Task: estimate the PBEsol result for tetragonal LuScNb₂O₈ (space group #119).
Answer: E_form -3.0 eV per atom

Task: estimate the RPA@r2SCAN result for tetragonal ordered Zr₀.₅Ti₀.₅O₂ (space group #119).
Answer: E_form -3.4 eV per atom
In experiments on ZrTiO4 (Pbcn), the formation enthalpy is -2024.1 kJ/mol (298 K).

Task: estimate the LDA result for Pd2Au2Zn (space group I4/mmm).
Answer: E_form -0.3 eV per atom

Task: estimate the r2SCAN+rVV10 result for cubic barium aluminum tantalate (Ba₂AlTaO₆) (space group #225).
Answer: E_form -3.4 eV per atom

Task: estimate the LDA result for TiV2S4Se2 (space group P-3m1) (remark: doubtful: it includes the strain energy of another functional's geometry).
Answer: E_form -1.0 eV per atom

Task: estimate the MACE-MPA-0 (machine-learned potential) result for MoTiSiC3 (space group P3m1).
Answer: E_form 0.0 eV per atom

Q: What does optB88-vdW give for rhombohedral In₂Al₅As₄Bi₃ (space group #160) (remark: doubtful: it includes the strain energy of another functional's geometry)?
A: The E_form is -0.2 eV per atom.

Task: estimate the PET-OMAD-S (machine-learned potential) result for orthorhombic In₂GaBSb₂As₂ (space group #25).
Answer: E_form 0.1 eV per atom